crystal & space group & system & functional & calculated bandgap energy [eV] & lab value \\
\hline
AlB2-type TiB2 & P6/mmm & - & WC & 0.0 & band gap 0 eV (a metal, no gap) \\
BeMg2SSe2 & Imm2 & - & HSE06 hybrid DFT & 3.8 & - \\
ordered Hf0.5Ti0.5S2 & P-6m2 & superlattice with a 1 + 1 repeat & DFT-LDA & 0.0 & - \\
Cu3Hf2 & P4/nmm & - & DFT (PBEsol) & 0.0 & - \\
Ag2CsIBrCl & Amm2 & superlattice with a 1 + 1 repeat & HSE06 hybrid DFT & 3.3 & - \\
SnZrS2TeSe & Pm & superlattice with a 1 + 1 repeat & HSE06+D3(BJ) & 0.0 & - \\
Hf4Cr2ZnCd & Pmmm & 1 + 1 superlattice & HSE06 hybrid DFT & 0.0 & - \\
ZrTiSi4 & Amm2 & 1 + 1 superlattice & HSE06 hybrid DFT & 0.0 & - \\